Simulation summary

HF on clean Rh(111), molecular adsorbate, areal density 1.01 nm⁻²; r²SCAN+rVV10 (remark: this method missed its lab check); adsorption energy (negative if bound) -0.28 eV
methylated a-SiO2 (SiOCH model) with 2.8 Si-CH3 and 1.4 OH per nm², reaction O-H* + Ru(cymene)(chd) → O-Ru(cymene)(chd·H)* (Ru(cymene)(chd) = (1,3-cyclohexadiene)(p-cymene)ruthenium) at a full inhibitor layer of (dimethylamino)trimethylsilane (bound by SiMe3(NMe2) + H* → SiC3H9* + C2H7N; 0.7 per nm²), 1.45 nm² supercell, gas pressure 10 Pa; transition-state theory on r²SCAN+rVV10 (remark: not checked against measurements; from a constrained structure, not a true saddle; one patch of a glass that a learned potential made; the slab may have a lower form; with estimated vibrations); Arrhenius activation energy of the surface reaction starting from the adsorbed state at 250 °C 1.67 eV; log10 A (s⁻¹), reaction from the adsorbed state, 250 °C 11.9; log10 of the forward rate constant from the adsorbed state (s⁻¹) at 250 °C -4.2; log10 of the backward rate constant (s⁻¹) at 250 °C 1.2; log10 of the one-way (forward) rate per site in s⁻¹ at 250 °C, with no reverse reaction -12.3
wz-ZnO with Si and compensating vacancies on 2.08% and 2.08% of the cation lattice sites, respectively, relaxed lattice parameters and positions (zero stress), one Zn46SiO48 SQS, no configurational averaging; HSE06 (remark: this method missed its lab check); calculated band gap (counting any defect levels) 2.42 eV
S-doped ZnO (P63mc, 6.25% of O sites substituted, 2.6×10²¹ cm⁻³), periodic charge-neutral doping, pristine r2SCAN lattice constants, SOC not included; r2SCAN (remark: the same calculation in HSE06 missed its lab check); calculated doping-induced band gap change between the host-like band edges -0.139 eV
short-circuited Rh(111)/wurtzite GaN(0001)/Rh(111) capacitor, 8 cation monolayers numbered in the direction of the polarization, single-domain state, abrupt contacts to face-centred cubic Rh strained onto the film; r²SCAN+rVV10 (remark: not checked against measurements); polar cation–anion offset (out of plane, cation plane no. 1) 0.62 Å; polar cation–anion offset (out of plane, cation plane no. 2) 0.64 Å; polar cation–anion offset (out of plane, cation plane no. 3) 0.64 Å; polar cation–anion offset (out of plane, cation plane no. 4) 0.64 Å; polar cation–anion offset (out of plane, cation plane no. 5) 0.64 Å; polar cation–anion offset (out of plane, cation plane no. 6) 0.64 Å
thermal ALD of TaSi2 on Si-terminated TaSi2(10-12) from TaI5, then SiH3Cl, doses: 10 Pa for 2 s then 100 Pa for 10 s, with 5 s purges; a mean-field microkinetic model on optB88-vdW//rev-vdW-DF2 (worse than guessing on published processes) (remark: this model missed its lab check; growth from the precursor alone may be false; saturation is unsure, as dense layers rebuild the surface; etching; that may be false, as this functional puts deposition too far uphill; the amount may depend on the film's assumed reach); net GPC (Si, 300 °C) -0.63 atoms/nm²; net GPC (Ta, 300 °C) -0.31 atoms/nm²; net GPC (Si, 400 °C) -10 atoms/nm²; net GPC (Ta, 400 °C) -5.0 atoms/nm²
near-interface oxygen vacancy in a-Al2O3/a-SiO2, 3-coordinated site (all Al) in amorphous Al2O3, 3.7 Å away from interface 1; TASK (remark: one site in one model; includes a wider rearrangement of the stack; not converged with the cell's size; a lower structure may be missing; the same calculation in HSE06 missed its lab check); Fermi level above the amorphous Al2O3 VBM at which charge states +2 and 0 have equal formation energy 3.03 eV
beta-Si3N4 [P6_3/m], C on the Si site complexed with a H interstitial (C_Si–H_i), overall spin moment 0 μB when the defect charge is -1, 1 μB when it is -2; DD-r²SCAN (remark: it has rearranged away from the named sites; one charge is never the lowest (negative U); one vibration describes it poorly; from an extrapolated curve; such values missed their lab check); Huang–Rhys factor for lattice relaxation after the charge-state change -1 → -2, evaluated in charge state -2 52
amorphous indium gallium zinc oxide with an atomic ratio of In:Ga:Zn = 2:3:1, H atom (of a hydroxyl; nearest O at 0.992 and 1.64 Å; its O has Zn at 1.96 Å (which has 4 O), In at 2.20 Å (4 O), In at 2.23 Å (6 O)) at interstitial H (charge -1; as a hydroxyl; nearest metals Zn at 2.5 Å, Ga at 2.6 Å, In at 2.8 Å, In at 2.9 Å and In at 3.0 Å); r2SCAN (remark: such values missed their lab check, which had only other elements; a learned potential made the glass; metals trap two of the electrons, and in HSE06 such forms are almost never as stable as charge +1; includes a lasting rearrangement of the glass); NQCC C_Q for ²H 0.209 MHz; quadrupolar asymmetry parameter ηQ 0.01
amorphous In-Zn mixed oxide with a molar In-to-Zn ratio of 1:2, In atom (neighbours O at 2.07, 2.08, 2.14, 2.15 and 2.17 Å; nearest metal Zn at 2.94 Å; 4.42 Å from the defect) at an O vacancy (charge +1; the missing O was bonded to 1 In and 3 Zn; nearest metals Zn at 1.9 Å, Zn at 2.5 Å, In at 2.5 Å, Zn at 2.7 Å and Zn at 3.0 Å); LAK on r²SCAN geometries (remark: not checked against measurements; a learned potential made the glass; the isotropic part lacks core polarization; this form is never the stable one in HSE06); isotropic hyperfine constant A_iso of ¹¹⁵In -16.8 MHz; smallest-magnitude principal value of the ¹¹⁵In hyperfine tensor -14.9 MHz; intermediate-magnitude principal value of the ¹¹⁵In hyperfine tensor -17.4 MHz; ¹¹⁵In hyperfine interaction along the principal axis of strongest coupling -17.9 MHz
wurtzite AlN [P63mc], N on Al's site, net spin 1 μB at charge -1 and 2 μB at charge -2; HISS; configuration coordinate displacement ΔQ for the -1/-2 transition 5.08 amu^½ Å; largest single-atom relaxation between charge states -1 and -2 0.97 Å
monoclinic ZrO2, vacant O site (VO), charge +1, spin 1/2, on the O site with 3 Zr at a mean 2.09 Å, about C1 symmetry, nucleus: Zr with 6 O at 2.04 to 2.26 Å, 3.47 Å from the atom with the most spin; r²SCAN on HSE06 geometries; Voronoi spin population of the atom 0.200 electrons